V4InAlC2 (space group P-6m2) / HSEsol / density of states within about 0.4 eV of the Fermi level 0.414 states/eV per atom
Eu$_2$PBr(10$\bar{1}$0) (space group R$\bar{3}$m), 6.1 Å thick film / DFT-PBEsol / mean distance to the nearest neighbour 2.836 Å / distance between the film's outermost nuclei 6.623 Å / shortest distance between two atoms 2.743 Å
β-uranium sesquinitride(0001), 11.3 Å thick film / PBEsol+SOC / work function 4.03 eV
K2LiScCl6 (space group I4/m), (100) surface, 13.8 Å film / DFT-PBEsol / ionization potential 6.95 eV